Within r2SCAN with HSE06 band edges, phosphorus at the silicon position (P_Si) in gittinsite (CaO₇Si₂Zr) is found to have a 0–0 transition energy for hole capture starting from charge state 0 of 5.15 eV, a Franck-Condon shift dFC for capture of a hole by a center of charge 0 of 1.09 eV, an avg. phonon energy (h⁺ capture at q = 0) of 89 meV, a Huang–Rhys factor (lower bound) for hole capture in the 0 charge state of 12.2, a classical barrier for nonradiative hole capture in charge state 0 of 3.79 eV and a free-to-bound emission peak (radiative hole capture, initial q = 0) of 4.06 eV. Within r2SCAN meta-GGA, the (0001) facet of AlB2-type B₂Mn (space group No. 191) (terminated by Mn over 2 B) is found to have an electron work function of 4.47 eV. As measured, B2Mn (P6/mmm) has a work function of 4.14 eV (probably effective work function, thermionic emission). A statistically disordered mixed crystal of Cr₀.₅Ni₀.₅Si (space group No. 198) was studied in r2SCAN meta-GGA, where its mean magnitude of ms(Ni) inside atomic spheres equals 0.06 Bohr magnetons and its mean magnitude of ms(Cr) inside atomic spheres equals 0.95 Bohr magnetons. Within r2SCAN meta-GGA, the tin-indium pair (Sn_Hf–In_Hf) in baddeleyite-type HfO₂ is found to have a (-1/-3) level relative to the valence band maximum of 3.96 eV. Within r2SCAN meta-GGA, a dilute Mn dopant in L10 FePd (space group No. 123) (remark: it replaces Fe; with a chemical potential of -0.02 eV for the replaced atom) is found to have a ΔH_sol (elemental solute reference) of -0.51 eV. The (110) facet of cation-ordered rock-salt Li₃NbO₄ (terminated by Li₂O₂ over Li₂Nb) was studied in r2SCAN meta-GGA, where its isotropic surface stress f (tensile positive) equals -0.1 N/m. Within HSE06 hybrid DFT, a sodium vacancy (V_Na) in monoclinic CaF₂Na₂O₇Si₂Zr (space group No. 14) (on the 4e position, fractional coordinates 0.11, 0.07, 0.12) (remark: further charges may be stable) is found to have a (0/-1) level relative to the valence band maximum of 1.01 eV and a (0/-1) level's depth below the conduction band minimum of 5.72 eV. Within r2SCAN meta-GGA, the (210) facet of cubic Ba₆In₂O (space group No. 225) (terminated by a half layer of Ba₂In₂ over Ba) is found to have an electron work function of 2.34 eV. Ba vacancy in Ba3S4I2 (space group C2/c) (site 4e at 0 0.18 0.25, in equilibrium with the phases into which the crystal would decompose) was studied in r2SCAN+rVV10 with HSE06 band edges (remark: further charges may be stable), where its formation energy E_f of the defect with charge +1 for a Fermi level at the top of the valence band equals 1.76 eV, its formation energy E_f of the defect with charge 0 for a Fermi level at the top of the valence band equals 2.13 eV, its formation energy E_f of the defect with charge -1 for a Fermi level at the top of the valence band equals 2.88 eV and its formation energy E_f of the defect with charge -2 for a Fermi level at the top of the valence band equals 4.08 eV. Within r2SCAN+rVV10 with HSE06 band edges, fluorine at the oxygen position (F_O) in O1-NiO₂ (remark: further charges may be stable) is found to have a number of unpaired electrons in the +1 charge state of 0.00 and a number of unpaired electrons in the 0 charge state of 1. monoclinic AsGaS₄ (space group No. 14) was studied in r2SCAN+rVV10, where its exfoliation energy per unit area equals 15.1 meV/Å², its E_exf per atom equals 60 meV/atom, its single-layer ionisation potential equals 6.39 eV, its single-layer electron affinity equals 4.23 eV and its single-layer thickness (outermost atoms, center to center) equals 3.54 Å. The (100) facet of tetragonal Co₃Ga₂Zn (space group No. 123) (terminated by a half layer of ZnGa₂ over 3 Co) was studied in r2SCAN meta-GGA, where its isotropic surface stress f (tensile positive) equals 2.1 N/m. Within r2SCAN with HSE06 band edges, Ag on Cd's site in Ag4CdSi2S7 (space group Cc) (in the growth that favours it most) (remark: further charges may be stable) is found to have a formation energy with the Fermi level at midgap of -0.43 eV. Within HSE06 hybrid DFT, the (010) facet of orthorhombic O₁₀P₂SrV₂ (space group No. 43) (terminated by V over 2 O, from the bulk band edges) is found to have a VBM depth below vacuum of 8.80 eV. Within r2SCAN meta-GGA, the (010) facet of orthorhombic Al₂HfO₅ (space group No. 63) (terminated by 2 O over 2 Al) is found to have a surface energy of 1.43 J/m^2. The (101) facet of zavaritskite (BiFO) (terminated by F over O) was studied in r2SCAN meta-GGA, where its surface energy equals 0.59 J/m^2. Within r2SCAN with HSE06 band edges, neodymium at the tellurium position (Nd_Te) in trigonal K₂O₃Te (space group No. 147) (at the defect's most favorable μ limit) (remark: further charges may be stable) is found to have a formation energy with the Fermi level at midgap of 2.56 eV. rhombohedral As₂Se₂Te (space group No. 160) was studied in r2SCAN+rVV10, where its exfoliation energy per unit area equals 22.7 meV/Å², its E_exf per atom equals 59 meV/atom, its vacuum level difference between the two sides of the monolayer equals 0.65 eV and its single-layer thickness (outermost atoms, center to center) equals 6.51 Å. Within r2SCAN+rVV10, the (110) facet of tetragonal Ag₂GaInSe₄ (space group No. 82) (terminated by AgGaSe₂ over Se, from the bulk band edges) is found to have an electron affinity (EA) of 5.08 eV. Nitrogen at the oxygen position (N_O) in O₄SiZn₂ phase III (4c site (0.06, 0.25, 0.24), most favorable growth conditions for this defect) was studied in r2SCAN with HSE06 band edges, where its formation energy E_f of the defect with charge +1 for a Fermi level at the top of the valence band equals 1.98 eV, its formation energy E_f of the defect with charge 0 for a Fermi level at the top of the valence band equals 2.15 eV and its formation energy E_f of the defect with charge -1 for a Fermi level at the top of the valence band equals 5.19 eV. Within r2SCAN with HSE06 band edges, fluorine at the selenium position (F_Se) in monoclinic Ag₂CdS₂Se₂Si (space group No. 5) is found to have a 0–0 transition energy for hole capture starting from charge state -1 of 1.03 eV, a Franck-Condon shift dFC for capture of a hole by a center of charge -1 of 0.30 eV, an avg. phonon energy (h⁺ capture at q = -1) of 27 meV, a Huang–Rhys factor (lower bound) for hole capture in the -1 charge state of 10.9, a classical barrier for nonradiative hole capture in charge state -1 of 0.45 eV and a free-to-bound emission peak (radiative hole capture, initial q = -1) of 0.73 eV. A random alloy of GaSb0.111P0.889 (space group F-43m) was studied in HSE06 hybrid DFT, where its band gap from the valence band maximum to the conduction band edge at L equals 2.19 eV. Ba on Cu's site in BaCuScS3 (space group Cmcm) was studied in r2SCAN with HSE06 band edges, where its (+1/0) level relative to the valence band maximum equals 1.74 eV and its (+1/0) level's depth below the conduction band minimum equals 0.03 eV. Within r2SCAN meta-GGA, the (001) facet of tetragonal Rh₅ScY₄ (space group No. 123) (terminated by Y over Rh, Y, Rh, Y, Rh and Y) is found to have an electron work function of 3.70 eV.